Simulation summary

Q: What does r2SCAN+rVV10 give for the reaction C6H15Si* + H2O → C6H16OSi + H* at a full inhibitor layer of butyl(dimethylamino)dimethylsilane (bound by SiMe2(nBu)(NMe2) + H* → SiC6H15* + C2H7N; 2.1 per nm²) on a-SiO2 with an OH site density of 4.1 sites/nm² (1.45 nm² periodic slab model) (remark: one patch of a glass that a learned potential made; the slab has a lower form)?
A: The Bader charge of the reacting Si atom at the transition state is 2.99 e and the Bader charge of the reacting H atom at the transition state is 0.67 e.